DFT results

otherwise H-covered AlN(0001), reaction NH2* + H* → NH3(g) (recombinative desorption) at two neighbouring top atoms (Al-NH2 and Al-H), H on three top atoms in four, 1.00 nm² cell by r²SCAN+rVV10 (remark: the surface rearranged as it relaxed) => saddle-point distance R(N···H) of the bond formed in the reaction 1.41 Å, TS bond length of the scissile Al-H bond 2.18 Å, TS bond length of the scissile Al-N bond 1.86 Å, lower bound for the imaginary frequency ν‡ at the saddle point 1325 1/cm
bare W(110), reaction SiMe3(NHSiMe3) → hmds* + H* (by N-H scission; SiMe3(NHSiMe3) = hexamethyldisilazane), 1.13 nm² cell by r²SCAN+rVV10 => d_TS(N–H) of the bond cleaved in the reaction 1.42 Å, lower bound on the magnitude of the imaginary vibrational frequency at the transition state 1381 1/cm
α-cristobalite SiO2(101) slab with 4.9 single Si–OH groups per square nanometer of surface, reaction O-InMe2* + NH2 → O-InMe(CH2)* + NH3 (hydrogen abstraction by a radical; following O-H* + InMe3 → O-InMe2* + CH4; the grafted In is bonded to one O and one OH of the surface), simulation cell of area 1.63 nm² by r²SCAN+rVV10 => saddle-point distance R(N···H) of the bond formed in the reaction 1.31 Å, TS bond length of the scissile C-H bond 1.29 Å, lower bound for the imaginary frequency ν‡ at the saddle point 1382 1/cm